{"compound": "Cu2Hf3", "space_group": "I4/mmm", "system": "pressurized to 4 GPa", "method": "r2SCAN+rVV10", "density of states within about 0.2 eV of the Fermi energy [states/eV per atom]": 0.676}